compound; space group; method; enthalpy of formation [eV/atom]
orthorhombic Ir1 O5 W1; Pnma, no. 62; r²SCAN+rVV10; -1.51